First-principles data

formula, symmetry, case, theory, remark, substitution energy [eV]
SnS2 (stannic sulfide), "R-3m, no. 166", "substitutional tantalum impurity at the tin site (site 2 of 2), 1 in 12", PET-OMat-S+D3(BJ) (machine-learned potential), -, -1.3
YZr2Zn9, C2/m, "Hf substituting for Zr, 1 in 6", r²SCAN+SOC, doubtful: it includes the strain energy of another functional's geometry, 0.3
CaAg2Se2, "P-3m1, no. 164", "substitutional zinc impurity at the silver site, 1 in 12", PET-OMat-S (machine-learned potential), -, 0.0
eulytine-type bismuth orthogermanate, -, "substitutional arsenic impurity at the bismuth site, 1 in 8", PBEsol+D3(BJ), doubtful: it includes the strain energy of another functional's geometry, 1.2
ScAs3S6, "P2_1/m, no. 11", "substitutional oxygen impurity at the sulfur site (site 2 of 6), 1 in 24", MACE-MPA-0+D3(BJ) (machine-learned potential), -, -1.2
A15 Mo3Al, -, "substitutional rhenium impurity at the molybdenum site, 1 in 24", PBEsol, -, 0.1
Pt5Se8Te2, P-1, "Sb substituting for Se (site 1 of 4), 1 in 16", r²SCAN+D3(BJ), -, 0.0
Hf2Ti2BiSb, "I4mm, no. 107", "substitutional indium impurity at the antimony site, 1 in 5", r²SCAN+D3(BJ)-ATM+SOC, doubtful: it includes the strain energy of another functional's geometry, 1.2
AgCuHgSiSe4, "I-4, no. 82", "substitutional bismuth impurity at the mercury site, 1 in 4", PBEsol, -, 0.7
KFeO2 (potassium monoferrite), "I-42d, no. 122", "substitutional lead impurity at the iron site, 1 in 8", OFR2, doubtful: it includes the strain energy of another functional's geometry, 2.1
NbSe2 (niobium(IV) selenide), "P6_3/mmc, no. 194", "substitutional silicon impurity at the selenium site (site 2 of 2), 1 in 32", SevenNet-0 (machine-learned potential), doubtful: it includes the strain energy of another functional's geometry, 2.4
Nb2W2S5Te3, Pm, "Ta substituting for Nb (4-fold site), 1 in 4", r²SCAN+D3(BJ), -, 0.1